Calculated properties

Compound  System  Method  Remark  Result
cation-deficient wurtzite Al0.75Sc0.25N with 2.08% of cation sites vacant to compensate Si on 6.25% of cation sites  (0001) film, -3% biaxial strain, one Al32Sc12Si3N48 SQS, lowest-barrier unconstrained switching path found, 48 f.u.  HSE06 on r2SCAN+rVV10 geometries  -  calculated band gap (at the transition state) 3.71 eV
SnSSe(Se-Sn-S)/GaSe in AbbA CaB stacking, SnSSe on top and its atoms listed from the bottom  site order bottom to top, uppercase = anion, coherently strained layers  rev-vdW-DF2  not checked against measurements  calculated band gap 0.54 eV
perovskite BaTiO3 with 1 Bi for Ba and 1 Na for Ba in 8 formula units  lowest arrangement found, stress-free, space group Cm  HSE06 on r2SCAN+rVV10 geometries  not checked against measurements; functionals give different space groups  calculated band gap 3.38 eV
antipolar orthorhombic (Pbca) Hf0.75Zr0.25O2 with Si on 3.12% of the cation sites  stress-free, one quasi-random Hf23Zr8SiO64 cell  DFT (PBEsol)  not checked against measurements  calculated band gap (counting any defect levels) 3.76 eV
bilayer of α-In2Se3-type Al2Se3 (fourfold side down) in AbBcA BcCaB stacking  stacking written from the bottom layer up, anion sites capitalized  r2SCAN+rVV10  not checked against measurements; rough, as the gap is nearly or fully closed  calculated band gap 0.14 eV
polar orthorhombic ZrO2 (space group Pca2_1) with 6.25% of the cations replaced by Nb and 3.12% of the anions replaced by N  0 GPa, one Zr30Nb2O62N2 quasirandom supercell, spatially uniform +P to −P switching, cross-plane oxygen motion through Pbcm  HSE06 on r2SCAN+rVV10 geometries  -  calculated band gap (at the transition state) 4.58 eV
polar orthorhombic (Pca21) ZrO2 with Nd on 6.25% of the cation sites and compensating vacancies on 1.56% of the O sites  (111) film at 0% biaxial strain, one quasi-random Zr30Nd2O63 cell, lowest unconstrained path found for polarization reversal in 32 formula units  HSE06 on r2SCAN+rVV10 geometries  4f levels left out  calculated band gap (at the transition state) 5.11 eV
layered hexagonal (held flat) GaN with Ca on 18.8% of the cation sites and compensating vacancies on 6.25% of the N sites  stress-free, one quasi-random Ga39Ca9N45 cell  DFT (PBEsol)  the same calculation in HSE06 missed its lab check  calculated band gap (counting any defect levels) 0.38 eV
polar orthorhombic (Pca21) Hf0.5Zr0.5O2 with Al on 3.12% of the cation sites and H on 1.56% of the anion sites  stress-free, one quasi-random Zr16Hf15AlO63H cell  HSE06 on r2SCAN+rVV10 geometries  not checked against measurements  calculated band gap (counting any defect levels) 5.61 eV
antipolar Pbca ZrO2 co-doped with 12.5% Y and 6.25% Ge on the cation sublattice and charge-compensated by 3.12% vacancies on the O sublattice  stress-free, Zr26Y4Ge2O62 SQS supercell, one configuration  HSE06 on r2SCAN+rVV10 geometries  not checked against measurements  calculated band gap (counting any defect levels) 5.20 eV
cation-deficient wurtzite ZnO with 4.17% of cation sites vacant to compensate Si on 4.17% of cation sites  zero stress, one Zn44Si2O48 SQS supercell, coherent switching path through the planar layered-hexagonal structure  HSE06 on r2SCAN+rVV10 geometries  -  calculated band gap (at the transition state) 2.63 eV
P42/nmc tetragonal ZrO2, Eu on 6.25% of cation sites, compensating O vacancies on 1.56% of O sites  stress-free, Zr30Eu2O63 SQS supercell, one configuration  HSE06 on r2SCAN+rVV10 geometries  not checked against measurements; 4f levels left out  calculated band gap (counting any defect levels) 5.65 eV
(Zn, Hf)-codoped w-GaN with Zn on 8.33% and Hf on 8.33% of cation sites  (0001) film, biaxial strain ε = +2%, one quasi-random cation arrangement in a Ga40Zn4Hf4N48 cell  HSE06 on r2SCAN+rVV10 geometries  this method missed its lab check  calculated band gap (counting any defect levels) 2.73 eV
(La, P)-codoped t-HfO2 (P42/nmc) with dopants on 6.25% and 6.25% of cation sites, respectively  stress-free, Hf28La2P2O64 SQS supercell, one configuration  HSE06 hybrid DFT  not checked against measurements; the tetragonal cell is distorted, and is tetragonal only on average  calculated band gap (counting any defect levels) 6.08 eV
zb-GaN:Be,Zr with Be on 8.33% and Zr on 8.33% of cation sites  stress-free, Ga40Be4Zr4N48 SQS supercell, one configuration  r2SCAN+rVV10  the same calculation in HSE06 missed its lab check  calculated band gap (counting any defect levels) 2.39 eV
ferroelectric orthorhombic ZrO2 (space group Pca21) with 3.12% of the anion sites occupied by Se  zero stress, Zr32O62Se2 supercell, homogeneous switching with the polar and spacer layers exchanging roles  HSE06 on r2SCAN+rVV10 geometries  -  calculated band gap (at the transition state) 3.15 eV
polar orthorhombic (Pca21) HfO2 with Ba on 6.25% of the cation sites and W on 6.25% of the cation sites  stress-free, one quasi-random Hf28Ba2W2O64 cell, uniform polarization reversal through the tetragonal structure  HSE06 on r2SCAN+rVV10 geometries  -  calculated band gap (at the transition state) 4.18 eV
(Mg, Ge)-codoped w-AlN with Mg on 16.7% and Ge on 16.7% of cation sites  zero stress, one Al32Mg8Ge8N48 SQS supercell, coherent switching path through the planar layered-hexagonal structure  HSE06 on r2SCAN+rVV10 geometries  -  calculated band gap (at the transition state) 3.06 eV
polar Pca2₁ phase of HfO2 with 12.5 cat.% Al and 6.25 cat.% Mo  stress-free, Hf26Al4Mo2O64 SQS supercell, one configuration  HSE06 on r2SCAN+rVV10 geometries  not checked against measurements  calculated band gap (counting any defect levels) 3.04 eV
polar orthorhombic (Pca21) HfO2 with Sn on 6.25% of the cation sites  (001) film at 0% biaxial strain, one quasi-random Hf30Sn2O64 cell  HSE06 on r2SCAN+rVV10 geometries  not checked against measurements  calculated band gap (counting any defect levels) 5.58 eV
antipolar orthorhombic (Pbca) HfO2 with Ba on 3.12% of the cation sites and W on 3.12% of the cation sites  stress-free, one quasi-random Hf30BaWO64 cell  HSE06 on r2SCAN+rVV10 geometries  not checked against measurements  calculated band gap (counting any defect levels) 3.43 eV
polar Pca2₁ phase of HfO2 with 6.25 cat.% La and 6.25 cat.% Ta  epitaxial constraint: polar phase (001), biaxial strain +2%, orientation of lowest energy for this phase, 1 SQS, Hf28La2Ta2O64  HSE06 on r2SCAN+rVV10 geometries  not checked against measurements  calculated band gap (counting any defect levels) 5.34 eV
rutile-structured TiO2 with 1 lutetium substituted for titanium and 1 interstitially incorporated hydrogen per 16 formula units  lowest-energy configuration found, zero stress, space group P1  DD-PBE0 on r2SCAN+rVV10 geometries  not checked against measurements; the rutile cell can't hold a distortion that may lower it; 4f levels left out  calculated band gap 3.18 eV